First-principles data

In6P3Sb2As (No. 12)
functional: LDA
remark: doubtful: it includes the strain energy of another functional's geometry
ΔE_mix vs. C2/m In2PSb and C2/m In2PAs: 7.283 meV atom⁻¹